## Ru(0001), with a quarter layer of O in hcp hollows (2×2), I atom (bonded to Hf) of intact adsorbed HfI4, coverage 0.99 per nm²
r²SCAN ΔSCF on r²SCAN+rVV10 geometries results
remark: not checked against measurements; partly dissociated, with a bond stretched by over 18%; a bond of the surface opens
core-level I 3d5/2 binding-energy shift (relative to I bonded to Hf in gaseous HfI4, after adding the adsorbate-free surface's work function): -1.94 eV
initial-state part of the I 3d5/2 shift (relative to I bonded to Hf in gaseous HfI4, after adding the adsorbate-free surface's work function): -0.24 eV
final-state (screening) part of the I 3d5/2 shift (relative to I bonded to Hf in gaseous HfI4, after adding the adsorbate-free surface's work function): -1.70 eV